First-principles data

Compound & Symmetry & Case & Method & Result \\
\hline
BaGe2O5 & Cmce & - & G₀W₀@r2SCAN & computed G0W0 band gap 4.70 eV \\
AgInS$_{5}$Zn$_{3}$ & P1, #1 & - & r2SCAN & heat of formation -0.8 eV/atom \\
PbTiO4 & P4/n & neutral Ti vacancy, Ti-rich & r2SCAN+rVV10 & ΔE$_{f}$ 12.8 eV \\
MnW7S16 & P-6m2 & - & HSE06+D3 & heat of formation -0.8 eV/atom \\
Bi$_{2}$FeO$_{6}$ & P321, #150 & - & r2SCAN+U+rVV10 & heat of formation -1.2 eV/atom \\
AsN$_{3}$Th$_{3}$ & R$\bar{3}$, #148 & - & a search for surface states (r2SCAN) & computed band gap narrowing due to unoccupied surface states 0.00 eV; computed band gap narrowing due to occupied surface states 0.14 eV; computed energy range of the band gap covered by surface states 0.14 eV \\
Ag$_{16}$B$_{15}$ScSe$_{32}$ & I$\bar{4}$, #82 & - & r2SCANh & heat of formation -0.2 eV/atom \\
Ag8Zn16Po(BO4)7(BO3) & Cm & no spin & r2SCANh & heat of formation -1.6 eV/atom \\